We ran HSE on Hg$_2$ZnTe$_3$ (Cc, no. 9) and found that its calculated energy gap is 0.59 eV.

When ZnGa$_4$As$_4$S (R3m, no. 160) is calculated with r²SCAN+rVV10, the formation energy is -0.52 eV per atom.

When Pd$_2$Cu$_5$Ga (P4/mmm, no. 123) (spin-orbit: if heavy) is calculated with r²SCAN, the r2SCAN resistivity of a square wire of width 8 nm at 300 K, including any spin-orbit correction is 19.8 uOhm cm.

We ran optB86b-vdW on Sn$_3$Se$_2$S$_2$ (C2/m, no. 12) and found that its interchain binding energy is 348 meV/Å.